Computed values

Task: estimate the r²SCAN result for the AgTlTe (010) surface [No. 62] (film 4.8 angstroms in thickness).
Answer: E_vac − E_VBM 3.91 eV

Task: estimate the SCAN result for the (010) surface of LiGaO2 [Pna21] (9.6 Å film).
Answer: E_vac − E_VBM 6.77 eV

Q: What does PBE0@PBE give for a neutral vacancy on the Zr sublattice in a sheet of zirconium disulfide (36-site supercell) (remark: doubtful)?
A: The E_vac − E_VBM is 7.30 eV.

Task: estimate the GGA-PBE result for the thallium hexachlorostannate (111) surface [No. 225] (film 11.9 angstroms in thickness).
Answer: E_vac − E_VBM 7.36 eV